Computed values

RuIn2 (P4/mmm), neutral In vacancy, 24-atom cell / r2SCAN / mean outward shift of the defect site's first shell of neighbours: -0.061 Å / largest shift of a host atom: 0.160 Å
Sc3Ru2Ni (P4/mmm), neutral Sc-on-Ru antisite, 24-atom cell / r2SCAN (remark: doubtful: the result may have an error that comes from the set-up or the analysis) / mean outward shift of the defect site's first shell of neighbours: 0.053 Å